DFT results

r2SCAN meta-GGA predicts that a neutral Cu interstitial in NaAgV2O4F4 in P2/c (48-atom cell, from the pure elements) has an E_f of 1.22 eV. r2SCAN meta-GGA gives the neutral hydrogen interstitial (H(i)) in KRbI2O6 in Pm (pure-element reservoirs, 30-atom supercell) an E_f of 2.41 eV. r2SCAN-L gives the neutral sulfur self-interstitial (S(i)) in La2GeS5 in Pbam (pure-element reservoirs, 32-atom supercell) (remark: doubtful: it includes the strain energy of another functional's geometry) an E_f of 1.30 eV. HSE06 hybrid DFT gives a neutral lanthanum-site vacancy (V(La)) (17-fold site) in Zn4PtRhLa2 in Amm2 (pure-element reservoirs, 32-atom supercell) (remark: doubtful: it includes the strain energy of another functional's geometry) an E_f of 3.58 eV. BEEF-vdW gives the neutral tin self-interstitial (Sn(i)) in Sn3Hf5 in P63/mcm (32-atom cell, Hf-rich growth conditions) (remark: doubtful) an E_f of 0.77 eV. PET-OMat-S (machine-learned potential) predicts that a neutral molybdenum-site vacancy (V(Mo)) (site 3 of 3) in Mo3ZrS7Te in P3m1 (pure-element reservoirs, 36-atom supercell) (remark: doubtful: it includes the strain energy of another functional's geometry) has an E_f of 5.73 eV. DFT (PBEsol) gives neutral beryllium on the zinc site (Be(Zn)) (site 1 of 4) in Zn4Be2SSe5 in P3m1 (pure-element reservoirs, 48-atom supercell) an E_f of -0.29 eV. optB86b-vdW predicts that neutral tellurium on the germanium site (Te(Ge)) (site 1 of 3) in ordered Sn0.5Ge0.5Te in C2 (pure-element reservoirs, 36-atom supercell) (remark: doubtful: it includes the strain energy of another functional's geometry) has an E_f of 0.87 eV. DFT (PBEsol) predicts that a neutral Ti vacancy in NaTi2O4 in Fd-3m (28-atom cell, from the pure elements) has an E_f of 3.40 eV. HSE06 hybrid DFT predicts that a neutral Y vacancy (next to 3 S and 3 Se) in Y8PtSe3S4 in R-3m (64-atom cell, from the pure elements) (remark: doubtful: it includes the strain energy of another functional's geometry) has an E_f of 1.15 eV. r2SCAN+D4 predicts that the neutral hydrogen interstitial (H(i)) in Zn2Cd3MgO6 in Cm (pure-element reservoirs, 24-atom supercell) has an E_f of 0.33 eV. HSE06+D3(BJ) gives the neutral fluorine interstitial (F(i)) in Bi3SbSe3Te3 in Cm (pure-element reservoirs, 30-atom supercell) (remark: doubtful: it includes the strain energy of another functional's geometry) an E_f of -1.86 eV. HSE06 hybrid DFT predicts that neutral germanium on the silicon site (Ge(Si)) (site 3 of 5) in Sn2Si5C6Ge in P1 (pure-element reservoirs, 28-atom supercell) (remark: doubtful: it includes the strain energy of another functional's geometry) has an E_f of 0.80 eV. PET-OMat-S (machine-learned potential) gives a neutral Al vacancy (next to 6 Al, 2 Co, 4 Ni and 2 Ru) in Ru3CoNi2Al6 in Amm2 (24-atom cell, from the pure elements) an E_f of 3.49 eV. DFT (PBEsol) gives a neutral titanium-site vacancy (V(Ti)) in WTi2 in P-3m1 (27-atom cell, Ti-rich growth conditions) an E_f of 2.87 eV. PET-OMAD-S (machine-learned potential) predicts that a neutral P-on-Al antisite (site 2 of 3) in GaAl3PSb3 in R3m (32-atom cell, from the pure elements) has an E_f of 1.29 eV. HSE06 hybrid DFT predicts that a neutral Ga vacancy (next to 5 Ga) in BaPdGa6 in P4/mmm (32-atom cell, from the pure elements) (remark: doubtful: it includes the strain energy of another functional's geometry) has an E_f of 1.49 eV. SevenNet-l3i5 (machine-learned potential) predicts that a neutral calcium-site vacancy (V(Ca)) (6-fold site) in AgRh3Ca2O8 in R3m (pure-element reservoirs, 56-atom supercell) has an E_f of 6.56 eV. PET-OMat-S (machine-learned potential) predicts that a neutral strontium-site vacancy (V(Sr)) in Cu4SrAs2 in P42/mnm (pure-element reservoirs, 28-atom supercell) has an E_f of 3.19 eV. r2SCAN meta-GGA gives a neutral arsenic-site vacancy (V(As)) in Al2InNAs2 in I-4m2 (pure-element reservoirs, 30-atom supercell) an E_f of 1.24 eV. DFT-LDA gives a neutral germanium-site vacancy (V(Ge)) (site 2 of 7) in ordered Sn0.375Ge0.4375Si0.1875 in Pm (pure-element reservoirs, 32-atom supercell) (remark: doubtful: it includes the strain energy of another functional's geometry) an E_f of 2.19 eV. PET-OMAD-S (machine-learned potential) gives a neutral tellurium-site vacancy (V(Te)) (site 7 of 8) in HgCd6MgTe8 in P1 (pure-element reservoirs, 32-atom supercell) an E_f of 2.48 eV. PET-OMat-S (machine-learned potential) predicts that a neutral zirconium-site vacancy (V(Zr)) in AgRuZrSc in P4mm (pure-element reservoirs, 32-atom supercell) has an E_f of 1.77 eV. PET-OMat-S (machine-learned potential) predicts that the neutral lutetium self-interstitial (Lu(i)) in LuYLa2O6 in R3 (pure-element reservoirs, 30-atom supercell) (remark: doubtful: the cell, or its vacuum, may be too small for this result) has an E_f of 2.89 eV. DFT-LDA gives a neutral indium-site vacancy (V(In)) (site 1 of 5) in ordered In0.625Al0.375Sb in Cm (pure-element reservoirs, 48-atom supercell) (remark: doubtful: it includes the strain energy of another functional's geometry) an E_f of 2.46 eV. DFT (PBEsol) predicts that neutral titanium on the bismuth site (Ti(Bi)) in BiTiSe2 in P-6m2 (pure-element reservoirs, 36-atom supercell) (remark: doubtful) has an E_f of -0.30 eV. DFT (PBEsol) predicts that a neutral strontium-site vacancy (V(Sr)) in MnSrP in P4/nmm (pure-element reservoirs, 24-atom supercell) has an E_f of 2.12 eV. PBEsol+D3(BJ) predicts that neutral gallium on the aluminum site (Ga(Al)) (site 2 of 5) in Al5GaP3As3 in Pm (pure-element reservoirs, 24-atom supercell) (remark: doubtful: it includes the strain energy of another functional's geometry) has an E_f of 0.24 eV. BEEF-vdW predicts that the neutral carbon interstitial (C(i)) in AuPd3Ca2Si4 in P-4m2 (pure-element reservoirs, 30-atom supercell) (remark: doubtful: it includes the strain energy of another functional's geometry) has an E_f of 2.14 eV. r2SCAN+SOC gives a neutral Zr-on-Ga antisite in ZrRuCoGa in F-43m (32-atom cell, from the pure elements) an E_f of 0.87 eV. r2SCAN+SOC gives a neutral tin-site vacancy (V(Sn)) (site 2 of 3) in Sn6InCu3Au2 in P-3m1 (pure-element reservoirs, 36-atom supercell) (remark: doubtful: it includes the strain energy of another functional's geometry) an E_f of 1.07 eV. DFT (PBEsol) predicts that a neutral Al vacancy (site 1 of 6) in Al6AsSb5 in Cm (48-atom cell, from the pure elements) (remark: doubtful: it relaxed to a cell whose proportions differ from the given one's by over 8%) has an E_f of 2.33 eV.